First-principles data

1. Ca2MnO3 (Immm, No. 71): CHGNet 0.3.0 (machine-learned potential) wavenumber of the lowest-lying optical phonon at the Brillouin zone centre (negative if imaginary) -82.17 cm^-1
2. AgAlS2 (P63/mmc): r2SCAN+D4 wavenumber of the lowest-lying optical phonon at the Brillouin zone centre (negative if imaginary) 13.01 cm^-1, mean high-frequency relative permittivity 6.407, long-wavelength index of refraction (isotropic average) 2.531, linear birefringence (e-ray index minus o-ray index) 0.245 [experiment: AgAlS2 (chalcopyrite, I-42d): refractive index = 2.3]